Computed values

According to r2SCAN+rVV10, the point defect Ge_Tl in O6 Sb1 Sr2 Tl1 (R-3, no. 148) (1 out of 4) has a substitution energy E_sub of -1.8 eV. At the DFT (PBEsol) level, Mg2YAu (F-43m) shows a density of electronic states g(E) within roughly 0.4 eV on either side of the Fermi level of 0.521 states/eV per atom.